First-principles data

| formula | system | theory | remark | result |
|---|---|---|---|---|
| Ni on the Si site at the (113) twin boundary in C54 TiSi2 | 1 solute atom per 0.72 nm², axes chosen with a < b < c | r2SCAN meta-GGA | not checked against measurements | solute binding energy at the most stable site relative to a substitutional site in bulk TiSi2, negative if bound -2.28 eV |
| C54 TiSi2(001)/TiN(111) (N-terminated) coincidence interface with Cl at a substitutional Si site | substituting at Si site lying 2.1 Å from the interface plane, 1 solute per 1.38 nm² of interface area, 7:19 surface unit-cell matching, 4.2° relative rotation, TiN strains -3.1% and -3.6%, a ≤ b ≤ c axis order | r2SCAN meta-GGA | not checked against measurements; an idealized interface, with no sites tried inside the TiN; may depend strongly on the coverage; the solute relaxes over 1 Å off that site | energy of the segregated solute minus that of the solute on a substitutional site in bulk TiSi2 -1.31 eV |